Simulation summary

When InHgLiSb2 (space group R3m, rhombohedral) is calculated with r2SCAN with spin-orbit coupling, the inversion energy by r2SCAN (negative if inverted) is -0.03 eV.
We ran r2SCAN with spin-orbit coupling on SnPbCa2Po3Te (space group Pmmm, orthorhombic) and found that its inversion energy by r2SCAN (negative if inverted) is -0.50 eV.
We ran r2SCAN with spin-orbit coupling on LiTa3N4 (space group Pnnm) and found that its inversion energy by r2SCAN (negative if inverted) is -0.79 eV.
We ran r2SCAN with spin-orbit coupling on Sn2SrSb2 (space group R-3m, rhombohedral) and found that its inversion energy by r2SCAN (negative if inverted) is -0.14 eV.
We ran r2SCAN with spin-orbit coupling on Sn8Ca (space group R-3m, rhombohedral) and found that its inversion energy by r2SCAN (negative if inverted) is -0.05 eV.
When GaSb (space group R-3m, rhombohedral) is calculated with r2SCAN with spin-orbit coupling, the inversion energy by r2SCAN (negative if inverted) is 0.25 eV.